Task: estimate the GGA-PBE result for TlMg2Li in Fm-3m.
Answer: electronic DOS in a window of about ±0.2 eV centered on the Fermi energy 0.314 states/eV per atom, mean magnitude of the group velocity on the Fermi surface 7.583 10⁵ m/s, direction-averaged ωp 4.861 eV and directionally averaged resistivity–mean free path product 17.86 10⁻¹⁶ Ω m²

Task: estimate the MACE-MPA-0 (machine-learned potential) result for PbCdO2 in P21/m (remark: doubtful: it relaxed to a cell whose proportions differ from the given one's by over 8%).
Answer: volume 20.6 Å³/atom

Q: What does r²SCAN give for a 2D sheet of NbCrSe4?
A: The computed band gap is 0.00 eV.

Task: estimate the GGA-PBE result for Ni4YC in P6/mmm.
Answer: unit cell dimension a 5.003 Å and c lattice constant 6.753 Å